Calculated properties

According to r²SCAN+rVV10, CsLu3O5 (space group P-6m2, hexagonal) has a magnetic moment of 0.00 μB per atom.
At the DFT-r2SCAN level, MgMnNiGa (space group F-43m, cubic) shows a formation energy of -0.17 eV per atom.
At the DFT-r2SCAN level, YbHfF6 (space group Fm-3m, cubic) shows a magnetic moment of 0.00 μB per atom.
According to DFT-r2SCAN, LaZnNTe (space group P63mc) has a formation energy of -1.18 eV per atom.
At the DFT-r2SCAN level, Cs2FeH5 (space group C2/m, monoclinic) shows a formation energy of -0.10 eV per atom.
At the DFT-PBEsol level, V3Fe2Si3N (space group P6_3/mcm, hexagonal) shows a magnetic moment of 0.20 μB per atom.
At the DFT-r2SCAN level, Sr2Rh3Pb (space group R-3m) shows a volume of 21.1 Å³ per atom.
According to r²SCAN+D4, BiOF (space group R-3m, rhombohedral) has a density of 8.82 g/cm³ and an energy above competing phases of 36 meV/atom. As measured, BiOF (zavaritskite, P4/nmm) has a density of 9.21 g/cm³ (from X-ray cell).
At the DFT-r2SCAN level, ScVC2 (space group R-3m, rhombohedral) shows a magnetic moment of 0.00 μB per atom.
According to DFT-r2SCAN, antifluorite Na2S (space group Fm-3m, cubic) has a bulk modulus of 31 GPa. As measured, it has a bulk modulus of 49.4 GPa (antifluorite, isothermal, literature value used as model input).
At the r²SCAN+rVV10 level, VOF2 (space group P4mm, tetragonal) shows a density of 3.19 g/cm³, an energy above competing phases of 42 meV/atom and a cohesive energy of 5.38 eV/atom. In the lab, VOF2 (phase not stated) shows a density of 3.396 g/cm³ (293 K, pycnometry).
According to DFT-PBE, La2NiO3F2 (space group Cccm, orthorhombic) has a magnetic moment of 0.00 μB per atom.